HSE06 hybrid DFT gives a Ga vacancy near the buried interface between amorphous Al<sub>2</sub>O<sub>3</sub> (top) and amorphous InGa<sub>3</sub>Zn<sub>2</sub>O<sub>8</sub> (bottom) (2.2 Å from interface 1 on the amorphous InGa<sub>3</sub>Zn<sub>2</sub>O<sub>8</sub> side) (remark: one site in one model; a metastable level; the glass itself may hold the carrier; the defect moves or rebonds away from this site; includes a wider rearrangement of the stack; this method missed its lab check) a defect level (-1/-2) above E<sub>V</sub> of a-InGa<sub>3</sub>Zn<sub>2</sub>O<sub>8</sub> of 2.10 eV.

TASK gives an O vacancy near the interface of amorphous HfO2 on amorphous InGa3Zn2O8 (2.0 Å into the amorphous HfO2 from interface 2, at a site bonded to 3 Hf) (remark: one site in one model; one charge is only metastable; not converged with the cell's size; a lower structure may be missing; the same calculation in HSE06 missed its lab check) a defect level (+2/+1) above E<sub>V</sub> of a-InGa<sub>3</sub>Zn<sub>2</sub>O<sub>8</sub> of 3.37 eV.